DFT results

Al2O3: α-Al2O3 with 1 C, 2 O and 2 H added, and 1 Al removed, in charge state −1, structure 1027c6
functional: r2SCAN
energy relative to the starting structure: -2.93 eV

AuGa(210) slab [Pnma]
functional: r2SCAN
electron work function: 4.7 eV

Pt/Re(0001) at −1% strain, 170 °C
functional: VASP (RPBE)
εd − EF: -2.62 eV
lowest energy of exchange with the subsurface layer: 0.09 eV
adsorption energy of CO: -0.931 eV
frequency of the M–CO stretching mode for atop-bound CO: 436 1/cm
atop CO C-O stretch: 2065 1/cm

La3CuSnS7 [P6_3]
functional: r2SCAN
ΔHf: -1.8 eV per atom

Ra2FeNbO6 [I4/mmm], neutral O vacancy, O-rich
functional: r2SCAN
E_form: 3.4 eV

Zr3Mn3SiAs2 [P-62m]
functional: r2SCAN
remark: the magnetic order is undecided
net magnetic moment μ: 0.9 μB per atom

CdS/GaAs (anion first, ε = +0% in GaAs)
functional: PBEsol
barrier layer strain (absolute value): 2.82 %

LaErAl4 [F-43m]
functional: r2SCAN
average volume per atom: 21 Å3/atom

HfNF [R-3m]
functional: r2SCAN
average volume per atom: 12 Å3/atom

CrTh2N3 [Immm]
functional: r2SCAN+rVV10
ΔHf: -1.7 eV per atom

YBO3 [R-3c]
functional: r2SCAN
self-trapped hole (STH) binding energy: 0.78 eV
energy of the self-trapped hole level above the valence band maximum: 2.04 eV

ThHf2Bi(010) slab [Cmcm]
functional: r2SCAN
surface energy: 1.2 J m⁻²

AgCuAl2Te4 [I-42m]
functional: HSE06+D3
average volume per atom: 28 Å3/atom

LaAl2Ge2 [P-3m1]
functional: r2SCAN
net magnetic moment μ: 0.0 μB per atom

SnS, doped with 10^18.6 cm⁻³ Na, grown at 290 °C with anion share 1
functional: VASP (PBEsol with hybrid band edges)
log10 of the free hole concentration p in cm⁻³: 18.63
chemical-potential supersaturation: -0.254 eV

GaAs containing 2×10¹³ Ge atoms/cm³ and strained by +0.4%
functional: effective-mass theory with HSE06 parameters and dopant level
dopant binding energy EB: 27.9 meV
⟨r²⟩^(1/2): 3.48 nm

Si: silicon with 2 B and 1 F added, and 1 Si removed, in charge state −1, structure a1487e
functional: r2SCAN
energy relative to the starting structure: -1.83 eV

Ba2AuAl [Amm2]
functional: r2SCAN
average volume per atom: 36 Å3/atom

RbRh2BiSb [I4mm]
functional: PBE
net magnetic moment μ: 0.0 μB per atom

scheelite-type PbWO4 [I4_1/a]
functional: HSE06
theoretical min. direct gap: 4.54 eV
measured: band gap = 3.9 eV (scheelite)

ordered Rb0.375K0.625NbN2 [P1]
functional: r2SCAN
mass per unit volume: 3.88 g cm⁻³
E_hull (compound itself excluded from the hull): 7 meV/atom
atomisation energy per atom: 5.20 eV per atom

BaRu2Sb2 [I4/mmm]
functional: the learned potential PET-MAD, at its own relaxed structure and not DFT's
MLFF-relaxed volume: 24.83 Å3/atom
energy of formation from structural optimisation using only a machine-learning force field: -0.532 eV per atom
energy above hull after MLIP-only relaxation: 52 meV/atom

B(CH3)(SCH3)2 precursor at a process temperature of 350 °C
functional: our DFT code (PBE-D3)
ΔE_rxn on oxide: -0.33 eV
log₁₀(selectivity for oxide): -1.09
log₁₀ of the exposure P·t required to coat the hole, in Pa·s: 4.82

Be-doped GaSb (10^18.85 cm⁻³) grown at 450 °C with an anion share of 0.5
functional: our DFT code (r2SCAN)
remark: in holes, at the solubility limit
log10 of the doping limit in cm⁻³: 20.13